First-principles data

bare Cu(111) surface, surface Cu atom (bonded to H and 9 Cu, and to Si of the adsorbate; level with the adsorbate-free surface's top heavy atom; one of 2 alike) beside intact adsorbed SiH2(NMe2)2, surface coverage 1.14 nm⁻²
functional: r2SCAN+rVV10
Cu-H bond distance: 1.64 angstrom
length of the shortest copper–copper bond: 2.49 angstrom
longest Cu–Cu bond length: 2.62 angstrom
length of the Cu-Si bond to the adsorbed species: 2.33 angstrom